Calculated properties

4H-SiC, vanadium atom occupying a Si lattice site adjacent to a vacancy on the C sublattice, 4H polytype, charge +1, spin 1, on the hexagonal site of C and the hexagonal site of Si, about C3v symmetry, nucleus: Si with 4 C at 1.86 to 1.90 Å, 3.09 Å from the atom with the most spin, mean of 6 alike
functional: DD-PBE0 on HSE06 geometries
spin density integrated over the atom's Voronoi cell: 0.008 electrons

baddeleyite-type HfO₂, Tc atom occupying a Hf lattice site, charge +2, spin 1/2, about C1 symmetry, nucleus: Tc with 7 O at 1.82 to 2.27 Å, part of the defect and with the most spin
functional: HSE06
spin density integrated over the atom's Voronoi cell: 0.816 electrons
spin-up minus spin-down s occupation in the atom's PAW sphere: 0.004 electrons
p-orbital spin population in the atom's PAW sphere: 0.004 electrons
atomic d spin population ρ_d (PAW sphere): 0.789 electrons